Simulation summary

- barium lead aluminum oxide (BaPbAl4O8) in Imm2, No. 44: r2SCAN meta-GGA hole mass (along a) 5.5 m_e, hole mass (along b) 5.6 m_e, hole mass (along c) 6.5 m_e